DFT results

With OFR2, we obtain for Ag substituting for Sn in alpha-SnO (P4/nmm) (1 in 16) (remark: doubtful: it includes the strain energy of another functional's geometry) a substitution energy of 1.87 eV.
Calculations on a neutral H interstitial in SrRhF6 (R-3m) (24-atom cell) with rev-vdW-DF2 yield a DOS within ~0.4 eV of E_F of 0.603 states/eV per atom, a spin polarization near E_F of -40.21 %, a total magnetic moment per cell of 2.061 μB and a largest local spin magnetic moment μ_spin of 0.604 μB.
With LDA, we obtain for SrPd4Ag (No. 216) (remark: doubtful: it includes the strain energy of another functional's geometry) a formation enthalpy of -0.28 eV atom⁻¹.
Calculations on Ra2GeO4 (I4/mmm) with HSE06 yield a length of lattice vector a of 4.055 Å, a lattice parameter c of 13.48 Å, a density of 8.816 g/cm3, a mean NN distance of 2.167 Å and a shortest nearest-neighbor distance of 1.844 Å.
With HSE06, we obtain for C substituting for B in IrB (P-6m2) (1 in 18) a substitution energy of 2.98 eV.
With PBEsol, we obtain for the (001) surface of Mg5MnPt6 (Immm) (18.7 Å film) an E_surf of 1.61 J/m².
Calculations on Cd replacing Zn (Cd_Zn) (site 2 of 3) in Ca2Zn4Ga3Al (No. 115) (1/16 substitution) with HSE06 yield a substitution energy of 0.22 eV.
Calculations on ordered BaSi0.25Ge1.75 (No. 146) with r2SCAN yield a formation enthalpy of -0.56 eV atom⁻¹.
With HSE06, we obtain for S replacing O (S_O) in CuAuO2 (No. 194) (1/16 substitution) (remark: doubtful: the cells may be in different spin or electronic states, so their differences needn't come from the stated change) a spin polarization near E_F of -15.89 % and a total magnetic moment per cell of 14.22 μB.
With PBEsol, we obtain for Mg5Zn (No. 155) a DOS within ~0.2 eV of E_F of 0.354 states/eV per atom.
Calculations on the (11-20) surface of Ta3AsP2 (P-6m2) (6.6 Å film) with r2SCAN+SOC (remark: doubtful) yield a work function φ of 4.52 eV.
Calculations on Sn replacing Ga (Sn_Ga) (site 1 of 3) in ordered In0.25Ga0.75S (No. 160) (1/12 substitution) with r2SCAN+D3(BJ) yield a substitution energy of 2.09 eV.
Calculations on Ba3Cu6SiGe2 (No. 12) with r2SCAN yield an incompressibility of 61 GPa.
With r2SCAN+rVV10, we obtain for Br replacing S (Br_S) (site 4 of 8) in WMo4S8Se2 (No. 8) (1/24 substitution) a total magnetic moment per cell of 1 μB and a largest local spin magnetic moment μ_spin of 0.361 μB.
Calculations on a neutral B interstitial (B_i) in CrNi14Cu (No. 123) (32 atoms per supercell) with r2SCAN yield a DOS within ~0.4 eV of E_F of 1.122 states/eV per atom, a spin polarization near E_F of -44.49 %, a total magnetic moment per cell of 21.69 μB and a largest local spin magnetic moment μ_spin of 2.732 μB.
With PBEsol, we obtain for Ca replacing Tl (Ca_Tl) in Tl2PdHg2Cl8 (No. 12) (1/4 substitution) (remark: doubtful) a total magnetic moment per cell of 0.333 μB and a largest local spin magnetic moment μ_spin of 0.387 μB.